Simulation summary

rhombohedral Li2ZrMoO6 (space group R3) by GGA-PBE => lattice parameter a 5.223 Å, unit cell dimension c 14.03 Å
tetragonal KLiZnS2 (100) (space group I-4m2), 5.9 Å film by PBE0@PBE => CBM depth below vacuum 2.57 eV
Lu2NbVO8 (space group I-4), Eu substituting for Lu (site 2 of 2), 1 in 4 by GGA-PBEsol => lattice parameter a 5.082 Å
hexagonal WSi2 (0001), 8.9 Å film by GGA-PBE => electron work function 4.27 eV [experiment: WSi2 (I4/mmm): work function = 4.7 eV (approximate mid-value of reported values)]
orthorhombic YIrAl (space group Imma), Zn at the Al position, 8.33% Zn by GGA-PBE => electronic density of states near the Fermi level (within about 0.4 eV) 0.622 states/eV per atom
trigonal GaBP2 (space group P3m1), Si at the Ga position, 1 in 9 by DFT-LDA (remark: doubtful) => cell spin magnetic moment 0.000 μ_B, maximum local spin moment 0.000 μ_B
hexagonal Ti3Co3Si2Ge (space group P-6) by SCAN => electronic density of states near the Fermi level (within about 0.4 eV) 0.616 states/eV per atom, spin polarisation of the electronic states near the Fermi level 5.26 %, maximum local spin moment 0.553 μ_B
ordered Mg0.5Zn0.5F2, thin (100)-oriented layer, about 13 Å thick ({110} on the underlying tetragonal axes), with Cl for the outermost F by GGA-PBE => calculated band gap 1.47 eV